DFT results

crystal; symmetry; method; lowest Γ-point phonon frequency excluding acoustic modes (imaginary reported as negative) [cm-1]; ⟨ε∞⟩; direction-averaged n(0)
magnesium silicon nitride (MgSiN2); P3m1; GGA-PBE; 207.5; 4.758; 2.181